- Ta5VCoSb in #25: r2SCAN+rVV10 volume 17 Å³ per atom
- ordered Cu5Al0.5In0.5 in #189: SCAN+rVV10 volume 12 Å³ per atom
- Co2FeSi in Fm-3m: PET-OMat-S (machine-learned potential) volume 11 Å³ per atom
- Ni2GeSi in Pmc21: PBEsol volume 12 Å³ per atom
- V11Mo in #71, -0.75% uniaxial strain along [010]: SevenNet-l3i5 (machine-learned potential) volume 14 Å³ per atom
- MnRhAsO in #59, spins parallel: r²SCAN volume 18 Å³ per atom
- CaIn2As2 in P63/mmc: PET-OMat-S (machine-learned potential) volume 28 Å³ per atom
- FeIr4Si2 in #166: TPSS volume 14 Å³ per atom
- TiMo4 in #12, +1% biaxial strain in the (010) plane: r²SCAN volume 16 Å³ per atom
- Fe4CoMn3B4 in #38: PBEsol volume 8 Å³ per atom
- BePb3S2Se2 in #160: PBEsol volume 28 Å³ per atom
- Nb2MoRu in #123: PBEsol volume 16 Å³ per atom
- VFe2 in #227: MACE-MPA-0 (machine-learned potential) volume 12 Å³ per atom
- Hf3Zr3PdSb2 in #189, +1.5% biaxial strain in the (0001) plane: PET-OMAD-S (machine-learned potential) volume 21 Å³ per atom
- Mg3ZnSe2Te2 in Pmm2: PBEsol volume 28 Å³ per atom
- Ti2MoGe6 in C222, +0.5% biaxial strain in the (001) plane: LDA volume 15 Å³ per atom